First-principles data

Task: estimate the DD-r2SCANH with spin-orbit coupling result for Ag$_{8}$NbP$_{7}$N$_{16}$ (P$\bar{4}$).
Answer: theoretical E$_{g}$ 3.2 eV

Task: estimate the r²SCAN result for Ba2Ca2MgSi2N6 (C2/c).
Answer: B$_{0}$ 95 GPa

Q: What does r²SCAN give for Ta$_{2}$NiRu (Cmcm)?
A: The E$_{f}$ is -0.3 eV/atom.

Q: What does r2SCAN+U give for CuScTi10O22 (C2/m)?
A: The theoretical density is 3.98 g/cm³ and the E$_{compound}$ − E$_{competing}$ phases is 29 meV/atom.

Task: estimate the r2SCAN+rVV10 result for Mg5Ni2ZnSb2Te4 (R3m).
Answer: B$_{0}$ 65 GPa

Task: estimate the r²SCAN result for Hf$_{3}$NbC$_{4}$ (Pm$\bar{3}$m).
Answer: total magnetic moment per atom 0.0 Bohr magnetons per atom

Task: estimate the r²SCAN result for Ca2AlTaO6 (R-3).
Answer: E$_{f}$ -3.4 eV/atom

Q: What does r2SCAN+rVV10 give for a (2 1 0) slab of MgScO(BO$_{3}$) (Pnma)?
A: The specific surface energy is 1.0 J/m².

Task: estimate the r²SCAN result for the Ta$_{3}$B$_{2}$ (3 1 0) surface (P4/mbm).
Answer: work function Φ 4.3 eV

Task: estimate the r²SCAN result for Sc2MnCo3 (R-3m).
Answer: mean energy for a set of vacant lattice sites 2.14 eV

Q: What does r²SCAN give for Fe$_{4}$B$_{3}$ (Immm)?
A: The theoretical density is 6.90 g/cm³, the E$_{compound}$ − E$_{competing}$ phases is 322 meV/atom, the cohesive energy is 5.25 eV/atom and the electronic DOS g(E$_{F}$) is 0.31 per eV per atom.

Q: What does r2SCAN+rVV10 give for HfI4 (C2/c)?
A: The modulus of rigidity (G) is 7 GPa and the Young's modulus is 19 GPa.